DFT results

Q: What does GGA-PBEsol give for intermetallic Pd₆Ga₆Al₂Cd (R3̄)?
A: The energy of mixing from Pd2Ga2Al and Pd2Ga2Cd in the P-3m1 structure is -0.597 meV/atom.